Relaxed structures from a DFT study of a C dangling bond (backed by three C, a C on a Si site of the top layer) near the interface of SiO2 on the polar faces of 4H-SiC (model 4)

They can include metastable forms and reference structures, such as a clean host or a free molecule. Learned potentials proposed many of the starting structures, and made any amorphous part.

A reaction's end (C92H8O62Si118, charge -1, net moment 1 μB), relaxed in r2SCAN:
280
Lattice="11.0972 0 0 -0.4268 11.089 0 -0.2095 -0.4619 25.8273" pbc="T T T"
C 10.216 9.211 0.55
C 8.887 4.118 0.642
C 1.648 0.391 0.708
C 9.74 1.12 0.715
C 6.714 1.914 0.684
C 0.764 3.327 0.708
C 7.178 9.961 0.681
C 4.183 10.662 0.738
C 3.771 2.572 0.826
C 5.923 4.713 0.808
C 2.949 5.531 0.774
C -0.041 6.277 0.757
C 8.049 7.029 0.786
C 5.073 7.733 0.822
C 2.185 8.557 0.762
Si 6.318 0.149 1.257
Si 0.353 1.605 1.345
Si 8.453 2.369 1.298
Si 10.596 4.567 1.341
Si 1.683 6.785 1.305
Si 9.773 7.518 1.308
Si 0.807 9.744 1.31
Si 8.923 10.456 1.257
Si 3.352 0.839 1.376
Si 2.482 3.815 1.355
Si 7.63 5.302 1.372
Si 4.647 6.004 1.363
Si 6.773 8.236 1.381
Si 5.447 3.054 1.516
Si 3.844 8.968 1.514
C 6.353 0.126 3.193
C 0.368 1.597 3.232
C 8.475 2.347 3.208
C 10.607 4.556 3.233
C 1.666 6.788 3.217
C 9.769 7.522 3.214
C 0.799 9.723 3.212
C 8.917 10.459 3.179
C 3.358 0.844 3.263
C 5.48 3.057 3.346
C 2.494 3.811 3.252
C 7.629 5.292 3.26
C 4.659 6.015 3.261
C 6.78 8.254 3.263
C 3.813 8.984 3.345
Si 9.755 1.102 3.843
Si 7.207 9.983 3.849
Si 1.646 0.36 3.869
Si 6.784 1.831 3.886
Si 3.762 2.572 3.913
Si 0.787 3.323 3.872
Si 8.908 4.06 3.875
Si 5.928 4.796 3.912
Si 2.936 5.54 3.868
Si -0.048 6.29 3.85
Si 8.067 7.023 3.874
Si 5.089 7.741 3.916
Si 2.079 8.496 3.885
Si 10.189 9.237 3.852
Si 4.232 10.724 3.897
C 9.757 1.101 5.739
C -0.052 6.282 5.74
C 10.188 9.241 5.741
C 7.206 9.983 5.744
C 1.649 0.362 5.754
C 6.785 1.836 5.769
C 3.778 2.576 5.782
C 0.791 3.318 5.753
C 8.91 4.054 5.758
C 5.929 4.797 5.781
C 2.933 5.542 5.75
C 8.061 7.018 5.758
C 5.078 7.752 5.784
C 2.075 8.5 5.762
C 4.226 10.722 5.774
Si 8.06 0.608 6.406
Si 5.075 1.351 6.414
Si 2.069 2.09 6.402
Si 10.186 2.822 6.4
Si 7.209 3.562 6.411
Si 4.212 4.307 6.397
Si 1.224 5.045 6.382
Si 9.34 5.782 6.389
Si 6.353 6.521 6.409
Si 3.36 7.265 6.399
Si 0.369 8.007 6.394
Si 8.483 8.749 6.388
Si 5.504 9.486 6.408
Si 2.511 10.226 6.399
Si 10.611 10.964 6.389
C -0.056 -0.118 8.279
C 8.057 0.61 8.299
C 5.077 1.35 8.3
C 2.074 2.097 8.284
C 10.187 2.82 8.299
C 7.21 3.564 8.302
C 4.215 4.304 8.273
C 1.225 5.043 8.263
C 9.336 5.78 8.276
C 6.342 6.52 8.283
C 3.358 7.264 8.281
C 0.368 8.008 8.283
C 8.48 8.748 8.278
C 5.503 9.486 8.3
C 2.512 10.226 8.285
Si 1.657 0.372 8.913
Si 9.757 1.095 8.946
Si 6.782 1.842 8.944
Si 3.788 2.581 8.904
Si 0.795 3.331 8.925
Si 8.92 4.059 8.938
Si 5.918 4.793 8.915
Si 2.932 5.532 8.899
Si -0.05 6.27 8.9
Si 8.046 7.014 8.895
Si 5.064 7.758 8.921
Si 2.083 8.498 8.919
Si 10.187 9.251 8.912
Si 7.21 9.978 8.941
Si 4.217 10.714 8.941
C 1.662 0.38 10.781
C 9.751 1.091 10.846
C 6.783 1.845 10.835
C 3.792 2.576 10.769
C 0.793 3.337 10.815
C 8.924 4.063 10.835
C 5.91 4.785 10.792
C 2.932 5.519 10.763
C -0.044 6.27 10.767
C 8.038 7.011 10.754
C 5.063 7.757 10.797
C 2.09 8.496 10.791
C 10.193 9.256 10.785
C 7.211 9.98 10.834
C 4.217 10.714 10.828
Si 9.763 7.51 11.333
Si 3.369 0.876 11.439
Si 0.371 1.601 11.426
Si 5.471 3.06 11.446
Si 2.524 3.789 11.424
Si 7.613 5.287 11.415
Si 4.624 6.03 11.4
Si 1.667 6.763 11.409
Si 6.774 8.251 11.43
Si 0.821 9.739 11.421
Si 6.353 0.119 11.481
Si 8.488 2.345 11.493
Si 10.628 4.583 11.505
Si 3.785 8.982 11.494
Si 8.916 10.444 11.529
C 9.745 7.501 13.135
C 0.356 1.608 13.281
C 2.636 3.665 13.32
C 7.571 5.271 13.293
C 4.605 6.034 13.268
C 1.695 6.697 13.254
C 6.791 8.242 13.315
C 0.855 9.787 13.27
C 6.359 0.135 13.377
C 3.408 1.026 13.351
C 8.467 2.36 13.415
C 5.317 3.016 13.362
C 3.806 8.997 13.386
C 10.645 4.598 13.487
C 8.912 10.419 13.533
C 3.78 2.571 13.784
Si 8.102 7.015 13.814
Si 1.677 0.408 13.889
Si 5.817 4.781 13.891
Si 2.93 5.465 13.884
Si 5.088 7.729 13.912
Si 4.201 10.741 13.949
Si 9.781 1.101 14.002
Si 6.736 1.864 14.004
Si 0.856 3.29 13.962
Si 8.87 4.113 14.016
Si -0.017 6.485 13.976
Si 10.335 9.081 13.986
Si 1.921 8.42 14.133
Si 7.14 9.941 14.051
H 3.765 2.586 14.877
C 0.214 7.96 15.201
O 8.371 6.974 15.435
O 1.519 0.485 15.541
O 5.661 4.9 15.523
O 2.831 5.37 15.52
O 5.359 7.511 15.539
O 10.053 1.206 15.641
O 6.917 1.931 15.641
O 0.861 3.045 15.614
O 8.609 4.348 15.647
O 4.25 10.678 15.6
O 6.765 9.867 15.687
Si 0.464 1.558 16.174
H 0.287 8.04 16.275
Si 8.434 5.744 16.486
Si 5.601 6.214 16.495
Si 5.44 10.209 16.595
Si 2.888 5.501 17.116
Si 6.701 1.849 17.232
O 7.024 6.012 17.308
O 9.75 5.747 17.42
O 1.432 6.113 17.526
O 4.298 6.266 17.471
O 6.233 0.354 17.573
O 5.499 2.865 17.585
O 4.862 9.192 17.749
O 0.555 1.483 17.769
O 3.167 4.127 17.939
O 7.992 2.033 18.219
Si -0.039 6.214 18.219
O -0.37 7.762 18.598
Si 4.452 3.445 18.661
O 10.489 10.393 19.142
Si 0.231 0.887 19.224
Si 4.573 9.623 19.293
O 3.926 -0.261 19.456
O 3.752 2.295 19.511
O 0.049 5.24 19.54
Si -0.025 8.962 19.617
O 5.385 4.323 19.684
O 10.105 1.783 19.82
Si 8.486 1.974 19.774
O 1.577 9.015 19.751
O 5.948 9.997 20.003
O 1.579 0.945 20.128
Si 3.199 0.971 20.194
O 2.257 6.472 20.226
O 4.025 8.372 20.178
O 7.915 3.381 20.395
Si 2.527 8.028 20.61
O 7.943 0.764 20.728
Si 1.086 5.458 20.74
Si 6.432 3.893 20.854
O 8.246 9.274 20.934
O 10.58 8.516 21.102
Si 7.057 10.346 21.078
O 1.81 4.159 21.396
O 5.797 2.604 21.594
O 8.584 6.755 21.728
O 3.643 1.073 21.765
Si 9.155 8.269 21.798
O 6.544 5.144 21.875
O 0.395 6.183 22.018
O 2.147 8.218 22.193
Si 4.566 2.16 22.518
O 6.55 10.075 22.601
Si 7.495 6.107 22.746
Si 2.439 4.376 22.893
O 3.776 3.507 22.956
Si 1.388 7.03 23.014
O 2.612 5.957 23.292
O 6.639 7.379 23.374
O 9.183 8.573 23.406
Si 6.25 8.948 23.731
O 5.203 1.541 23.885
O 8.243 5.173 23.886
O 4.642 9.03 23.948
O 7.653 2.548 24.044
O 2.972 -0.347 24.141
O 1.009 1.438 24.108
O 10.119 3.242 24.09
O 1.46 3.94 24.078
O -0.019 10.068 24.073
O 0.331 7.474 24.161
Si 10.376 8.685 24.512
Si 8.653 3.728 24.577
Si 1.478 0.007 24.681
Si 0.475 2.848 24.691
Si 6.271 2.275 24.86
Si 3.469 9.624 24.876
O 7.04 9.467 25.051
O 5.744 3.837 25.215
O 2.454 8.328 25.198
H 9.538 0.669 25.443
H 2.776 5.079 25.511
H -0.252 5.798 25.489
H 7.8 6.568 25.523
H 3.626 2.121 25.56
H 4.805 7.277 25.557

A reaction's end (C92H8O62Si118, charge -1, net moment 1 μB), relaxed in r2SCAN:
280
Lattice="11.0972 0 0 -0.4268 11.089 0 -0.2095 -0.4619 25.8273" pbc="T T T"
C 8.882 4.116 0.639
C 10.21 9.21 0.556
C 1.642 0.388 0.705
C 9.735 1.118 0.713
C 6.71 1.912 0.681
C 0.759 3.325 0.705
C 7.173 9.956 0.682
C 4.178 10.661 0.735
C 3.766 2.57 0.821
C 5.919 4.711 0.804
C 2.944 5.53 0.773
C -0.047 6.274 0.757
C 8.043 7.027 0.784
C 5.069 7.732 0.821
C 2.181 8.556 0.76
Si 6.313 0.147 1.253
Si 0.348 1.603 1.341
Si 8.448 2.368 1.294
Si 10.591 4.565 1.339
Si 1.677 6.783 1.303
Si 9.766 7.515 1.308
Si 0.802 9.742 1.309
Si 8.916 10.454 1.258
Si 3.346 0.837 1.372
Si 2.476 3.813 1.352
Si 7.625 5.3 1.369
Si 4.642 6.002 1.359
Si 6.768 8.233 1.382
Si 5.443 3.052 1.511
Si 3.84 8.967 1.511
C 6.348 0.125 3.19
C 0.361 1.595 3.228
C 8.469 2.347 3.205
C 2.488 3.81 3.248
C 10.6 4.555 3.23
C 1.66 6.787 3.215
C 9.762 7.521 3.213
C 0.794 9.722 3.21
C 8.91 10.459 3.179
C 3.353 0.843 3.259
C 5.475 3.057 3.342
C 7.623 5.292 3.256
C 4.654 6.014 3.259
C 6.774 8.253 3.262
C 3.808 8.983 3.342
Si 9.748 1.102 3.839
Si -0.055 6.288 3.847
Si 10.182 9.236 3.848
Si 7.2 9.983 3.847
Si 1.64 0.359 3.864
Si 6.778 1.83 3.883
Si 3.757 2.571 3.908
Si 0.78 3.322 3.867
Si 8.901 4.059 3.872
Si 5.923 4.796 3.909
Si 2.93 5.539 3.863
Si 8.06 7.022 3.874
Si 5.083 7.74 3.914
Si 2.074 8.495 3.882
Si 4.227 10.723 3.893
C 1.642 0.362 5.746
C 9.748 1.102 5.734
C 0.782 3.32 5.746
C 2.928 5.541 5.746
C -0.06 6.282 5.736
C 10.18 9.24 5.736
C 7.197 9.983 5.742
C 6.777 1.836 5.767
C 3.772 2.575 5.776
C 8.902 4.055 5.755
C 5.924 4.798 5.778
C 8.053 7.018 5.757
C 5.072 7.752 5.782
C 2.069 8.5 5.759
C 4.221 10.721 5.77
Si 8.052 0.608 6.404
Si 5.068 1.349 6.412
Si 2.061 2.092 6.39
Si 10.177 2.823 6.395
Si 7.202 3.562 6.411
Si 4.208 4.306 6.39
Si 1.218 5.046 6.376
Si 9.331 5.782 6.386
Si 6.345 6.522 6.411
Si 3.356 7.265 6.394
Si 0.361 8.007 6.386
Si 8.473 8.749 6.384
Si 5.498 9.485 6.409
Si 2.506 10.227 6.392
Si 10.603 10.965 6.38
C -0.066 -0.117 8.268
C 8.048 0.61 8.296
C 5.069 1.346 8.299
C 2.062 2.101 8.266
C 10.176 2.822 8.293
C 7.203 3.564 8.301
C 4.212 4.302 8.264
C 1.22 5.045 8.258
C 9.326 5.782 8.273
C 6.333 6.523 8.289
C 3.355 7.265 8.276
C 0.36 8.01 8.275
C 8.469 8.751 8.273
C 5.495 9.485 8.304
C 2.507 10.23 8.278
Si 1.647 0.38 8.89
Si 9.748 1.096 8.94
Si 6.773 1.843 8.947
Si 3.776 2.58 8.89
Si 0.784 3.332 8.915
Si 8.91 4.061 8.94
Si 5.912 4.792 8.919
Si 2.934 5.528 8.887
Si -0.06 6.271 8.89
Si 8.039 7.019 8.896
Si 5.057 7.759 8.932
Si 2.079 8.501 8.898
Si 10.175 9.253 8.898
Si 7.202 9.982 8.945
Si 4.213 10.712 8.944
C 3.769 2.572 10.745
C 2.941 5.516 10.748
C 1.649 0.391 10.754
C 9.741 1.093 10.837
C 6.773 1.848 10.834
C 0.779 3.34 10.803
C 8.915 4.069 10.836
C 5.907 4.785 10.792
C -0.053 6.271 10.757
C 8.033 7.022 10.754
C 5.052 7.76 10.822
C 2.08 8.498 10.769
C 10.18 9.259 10.771
C 7.202 9.988 10.842
C 4.212 10.707 10.843
Si 9.757 7.515 11.332
Si 3.355 0.872 11.425
Si 0.358 1.607 11.414
Si 5.448 3.056 11.434
Si 2.508 3.792 11.405
Si 7.607 5.299 11.428
Si 4.633 6.016 11.434
Si 1.669 6.75 11.358
Si 6.771 8.259 11.441
Si 0.805 9.755 11.362
Si 6.348 0.134 11.512
Si 8.479 2.349 11.498
Si 10.619 4.584 11.501
Si 3.761 8.979 11.492
Si 8.907 10.449 11.524
C 9.762 7.518 13.148
C 1.714 6.694 13.194
C 0.851 9.803 13.202
C 0.347 1.611 13.271
C 5.188 2.972 13.325
C 2.625 3.65 13.322
C 7.59 5.315 13.289
C 4.64 5.995 13.3
C 6.779 8.259 13.327
C 6.354 0.163 13.4
C 3.381 1.039 13.361
C 8.485 2.362 13.397
C 10.656 4.611 13.497
C 3.743 8.987 13.458
C 8.919 10.418 13.548
C 3.734 2.56 13.582
Si 8.102 7.032 13.82
Si 1.661 0.421 13.875
Si 2.963 5.452 13.88
Si 0.016 6.476 13.931
Si 5.091 7.693 13.932
Si 1.915 8.427 13.928
Si 10.354 9.108 13.945
Si 9.768 1.115 13.998
Si 0.855 3.287 13.966
Si 8.847 4.126 14.029
Si 5.882 4.64 14.007
Si 4.208 10.779 13.986
Si 6.726 2.003 14.085
Si 7.12 9.964 14.074
H 6.905 3.562 14.697
C 0.392 8.013 15.153
O 8.428 7.026 15.441
O 1.476 0.439 15.525
O 2.753 5.465 15.508
O 10.041 1.215 15.636
O 0.869 3.023 15.614
O 5.49 4.942 15.597
O 5.337 7.551 15.563
O 4.244 10.66 15.636
O 6.991 1.659 15.693
O 8.697 4.413 15.671
O 6.761 9.843 15.711
Si 0.453 1.542 16.171
H 0.399 8.064 16.236
Si 8.438 5.796 16.498
Si 5.547 6.257 16.53
Si 5.44 10.177 16.627
Si 2.878 5.498 17.11
Si 6.743 1.746 17.269
O 7.006 6.06 17.284
O 9.719 5.81 17.479
O 4.238 6.331 17.502
O 5.567 2.811 17.565
O 1.413 6.055 17.565
O 6.219 0.281 17.666
O 0.546 1.464 17.766
O 4.851 9.144 17.771
O 3.234 4.099 17.854
O 8.034 1.95 18.247
Si -0.046 6.223 18.261
Si 4.5 3.414 18.606
O -0.315 7.792 18.595
Si 0.245 0.89 19.235
O 10.495 10.398 19.174
Si 4.588 9.606 19.312
O 3.95 -0.27 19.468
O 3.775 2.288 19.473
O 5.417 4.306 19.637
O 0.015 5.264 19.592
Si -0.005 8.974 19.643
Si 8.513 1.952 19.802
O 1.594 9.05 19.802
O 10.134 1.787 19.855
O 5.969 9.967 20.021
O 1.605 0.955 20.114
Si 3.223 0.975 20.179
O 4.032 8.37 20.22
O 2.232 6.493 20.251
O 7.933 3.369 20.388
Si 2.531 8.04 20.648
O 7.965 0.751 20.764
Si 6.446 3.887 20.826
Si 1.074 5.472 20.776
O 8.266 9.266 20.948
O -0.506 8.489 21.112
Si 7.073 10.332 21.093
O 1.815 4.17 21.405
O 5.808 2.603 21.573
O 8.584 6.741 21.724
O 3.65 1.091 21.753
O 6.544 5.139 21.849
Si 9.164 8.25 21.806
O 0.397 6.178 22.069
O 2.15 8.218 22.233
Si 4.58 2.17 22.505
O 6.56 10.065 22.613
Si 7.487 6.097 22.735
O 3.802 3.523 22.943
Si 2.454 4.376 22.9
Si 1.398 7.028 23.054
O 2.623 5.953 23.32
O 6.631 7.367 23.364
O 9.185 8.546 23.416
Si 6.247 8.934 23.733
O 5.209 1.544 23.873
O 8.229 5.167 23.88
O 4.639 9.027 23.947
O 7.658 2.542 24.045
O 2.966 -0.348 24.138
O 0.985 1.426 24.105
O 10.125 3.261 24.086
O 1.486 3.914 24.083
O -0.024 10.055 24.073
O 0.334 7.467 24.197
Si 10.372 8.676 24.523
Si 8.652 3.728 24.574
Si 1.469 0 24.678
Si 0.474 2.844 24.688
Si 6.273 2.273 24.855
Si 3.466 9.623 24.872
O 7.04 9.446 25.054
O 5.744 3.834 25.211
O 2.455 8.325 25.197
H 9.531 0.665 25.44
H 2.771 5.079 25.51
H -0.261 5.795 25.49
H 7.794 6.568 25.521
H 3.622 2.12 25.555
H 4.802 7.276 25.556

A reaction's end (C92H8O62Si118, charge -1, net moment 1 μB), relaxed in HSE06:
280
Lattice="11.0972 0 0 -0.4268 11.089 0 -0.2095 -0.4619 25.8273" pbc="T T T"
C 10.218 9.21 0.561
C 1.647 0.391 0.729
C 9.739 1.122 0.731
C 6.71 1.916 0.699
C 0.763 3.329 0.725
C 8.884 4.121 0.658
C 7.177 9.96 0.678
C 3.77 2.571 0.846
C 5.923 4.712 0.819
C 2.947 5.531 0.792
C -0.039 6.28 0.775
C 8.048 7.029 0.805
C 5.071 7.734 0.841
C 2.187 8.561 0.775
C 4.182 10.662 0.761
Si 6.319 0.148 1.27
Si 8.451 2.371 1.311
Si 1.684 6.789 1.325
Si 9.773 7.519 1.325
Si 0.807 9.743 1.327
Si 8.921 10.455 1.266
Si 3.351 0.839 1.396
Si 0.352 1.607 1.361
Si 2.48 3.815 1.373
Si 10.595 4.57 1.356
Si 7.627 5.302 1.391
Si 4.647 6.002 1.379
Si 6.773 8.238 1.396
Si 5.446 3.055 1.534
Si 3.843 8.968 1.535
C 6.354 0.126 3.202
C 0.367 1.597 3.244
C 8.474 2.348 3.219
C 10.606 4.557 3.245
C 1.667 6.79 3.231
C 9.769 7.523 3.226
C 0.798 9.723 3.224
C 8.916 10.459 3.186
C 3.358 0.844 3.278
C 2.493 3.811 3.266
C 7.628 5.292 3.274
C 4.659 6.015 3.274
C 6.78 8.255 3.274
C 5.48 3.057 3.362
C 3.813 8.984 3.362
Si 9.753 1.102 3.85
Si 1.645 0.36 3.879
Si 6.785 1.831 3.895
Si 3.762 2.572 3.924
Si 0.786 3.323 3.882
Si 8.908 4.06 3.884
Si 5.928 4.796 3.923
Si 2.936 5.541 3.877
Si -0.048 6.29 3.86
Si 8.067 7.024 3.883
Si 5.09 7.74 3.926
Si 2.079 8.497 3.897
Si 10.188 9.238 3.861
Si 7.207 9.984 3.858
Si 4.234 10.725 3.907
C 9.756 1.101 5.744
C -0.052 6.282 5.746
C 10.188 9.241 5.747
C 7.206 9.983 5.749
C 1.649 0.362 5.76
C 6.786 1.835 5.776
C 3.778 2.576 5.79
C 0.79 3.318 5.76
C 8.911 4.053 5.765
C 5.929 4.796 5.789
C 2.934 5.541 5.756
C 8.062 7.018 5.764
C 5.079 7.752 5.791
C 2.075 8.501 5.77
C 4.228 10.723 5.781
Si 8.06 0.607 6.411
Si 5.076 1.351 6.419
Si 2.069 2.09 6.406
Si 10.186 2.821 6.404
Si 7.21 3.561 6.416
Si 4.213 4.307 6.401
Si 1.224 5.045 6.385
Si 9.34 5.781 6.392
Si 6.354 6.521 6.413
Si 3.36 7.265 6.402
Si 0.368 8.007 6.397
Si 8.483 8.749 6.391
Si 5.505 9.486 6.412
Si 2.512 10.226 6.403
Si 10.611 10.965 6.392
C -0.055 -0.117 8.278
C 8.059 0.609 8.3
C 5.079 1.349 8.301
C 2.074 2.096 8.285
C 10.188 2.818 8.3
C 7.212 3.563 8.304
C 4.216 4.303 8.273
C 1.226 5.042 8.262
C 9.337 5.779 8.275
C 6.342 6.519 8.283
C 3.359 7.263 8.28
C 0.369 8.008 8.282
C 8.48 8.748 8.277
C 5.504 9.486 8.3
C 2.514 10.226 8.285
Si 1.658 0.372 8.909
Si 9.758 1.094 8.945
Si 6.783 1.842 8.943
Si 3.789 2.58 8.901
Si 0.796 3.33 8.924
Si 8.921 4.059 8.936
Si 5.919 4.791 8.912
Si 2.933 5.531 8.895
Si -0.049 6.269 8.895
Si 8.046 7.013 8.889
Si 5.065 7.757 8.918
Si 2.084 8.498 8.915
Si 10.188 9.252 8.907
Si 7.211 9.977 8.939
Si 4.218 10.713 8.939
C 8.037 7.01 10.745
C 1.664 0.38 10.775
C 9.751 1.089 10.843
C 6.785 1.845 10.832
C 3.793 2.575 10.763
C 0.794 3.337 10.811
C 8.927 4.062 10.83
C 5.911 4.783 10.787
C 2.933 5.517 10.756
C -0.042 6.269 10.757
C 5.064 7.757 10.79
C 2.091 8.495 10.782
C 10.195 9.257 10.777
C 7.213 9.98 10.83
C 4.218 10.713 10.823
Si 9.764 7.509 11.314
Si 3.371 0.876 11.432
Si 0.373 1.6 11.417
Si 5.472 3.058 11.44
Si 2.526 3.787 11.416
Si 7.615 5.286 11.405
Si 4.625 6.029 11.391
Si 1.669 6.763 11.398
Si 6.775 8.25 11.42
Si 0.823 9.738 11.41
Si 6.354 0.118 11.475
Si 8.489 2.345 11.488
Si 10.631 4.584 11.498
Si 3.785 8.981 11.485
Si 8.917 10.441 11.524
C 9.745 7.5 13.111
C 1.698 6.694 13.239
C 3.414 1.033 13.341
C 0.358 1.607 13.269
C 2.645 3.656 13.31
C 7.573 5.269 13.279
C 4.606 6.033 13.256
C 6.792 8.24 13.301
C 0.858 9.788 13.256
C 6.363 0.135 13.368
C 8.471 2.36 13.407
C 5.311 3.012 13.353
C 3.807 8.997 13.37
C 10.65 4.603 13.476
C 8.916 10.412 13.523
C 3.783 2.569 13.765
Si 8.104 7.013 13.794
Si 1.681 0.409 13.873
Si 0.86 3.287 13.947
Si 5.818 4.78 13.873
Si 2.933 5.461 13.87
Si -0.017 6.487 13.947
Si 5.088 7.729 13.895
Si 4.202 10.738 13.933
Si 9.785 1.097 13.986
Si 6.737 1.865 13.994
Si 8.875 4.116 14.001
Si 10.337 9.077 13.958
Si 7.139 9.937 14.039
Si 1.917 8.417 14.122
H 3.767 2.583 14.857
C 0.198 7.954 15.174
O 8.382 6.976 15.411
O 1.522 0.484 15.523
O 5.668 4.905 15.503
O 2.832 5.365 15.504
O 5.363 7.512 15.518
O 10.058 1.197 15.622
O 6.92 1.933 15.63
O 0.858 3.038 15.596
O 8.621 4.359 15.629
O 4.251 10.668 15.582
O 6.761 9.862 15.671
Si 0.465 1.551 16.154
H 0.282 8.037 16.246
Si 8.444 5.753 16.465
Si 5.608 6.218 16.47
Si 5.437 10.204 16.579
Si 2.898 5.498 17.098
Si 6.704 1.841 17.22
O 7.033 6.021 17.28
O 9.758 5.758 17.402
O 4.305 6.267 17.444
O 1.442 6.102 17.516
O 6.233 0.349 17.552
O 5.506 2.857 17.576
O 0.549 1.475 17.749
O 4.857 9.201 17.745
O 3.188 4.13 17.925
O 7.984 2.015 18.219
Si -0.03 6.217 18.202
Si 4.465 3.443 18.649
O -0.354 7.765 18.578
O 10.499 10.391 19.129
Si 0.234 0.884 19.206
Si 4.569 9.627 19.289
O 3.928 -0.257 19.466
O 3.757 2.298 19.498
O 0.049 5.252 19.528
Si -0.025 8.96 19.606
O 5.4 4.316 19.672
O 10.101 1.766 19.805
Si 8.483 1.958 19.77
O 1.574 9.012 19.755
O 5.941 9.994 20.009
O 1.582 0.955 20.106
Si 3.2 0.982 20.189
O 2.253 6.471 20.23
O 4.018 8.373 20.168
O 7.916 3.365 20.39
Si 2.524 8.026 20.607
O 7.94 0.754 20.731
Si 1.076 5.466 20.736
Si 6.441 3.894 20.848
O 8.233 9.271 20.947
O 10.564 8.516 21.083
Si 7.046 10.341 21.086
O 1.783 4.165 21.4
O 5.797 2.62 21.601
O 8.585 6.76 21.747
O 3.64 1.098 21.76
Si 9.153 8.274 21.803
O 6.559 5.149 21.861
O 0.382 6.194 22.007
O 2.146 8.212 22.189
Si 4.562 2.181 22.517
O 6.535 10.065 22.607
Si 7.492 6.108 22.752
O 3.767 3.526 22.941
Si 2.419 4.376 22.892
Si 1.377 7.03 23.004
O 2.587 5.953 23.293
O 6.635 7.377 23.381
O 9.196 8.584 23.407
Si 6.241 8.942 23.742
O 5.193 1.574 23.891
O 8.229 5.171 23.896
O 4.637 9.027 23.974
O 0.995 1.432 24.133
O 7.649 2.551 24.07
O 10.114 3.248 24.113
O 1.46 3.924 24.083
O -0.014 10.068 24.095
O 2.972 -0.348 24.168
O 0.333 7.477 24.16
Si 10.38 8.686 24.52
Si 8.647 3.732 24.594
Si 1.477 0.007 24.705
Si 0.469 2.846 24.707
Si 6.264 2.285 24.877
Si 3.465 9.621 24.902
O 7.03 9.452 25.065
O 5.746 3.841 25.245
O 2.45 8.333 25.232
H 9.54 0.674 25.46
H 2.768 5.079 25.53
H -0.247 5.807 25.508
H 7.801 6.56 25.542
H 3.628 2.118 25.581
H 4.8 7.282 25.577
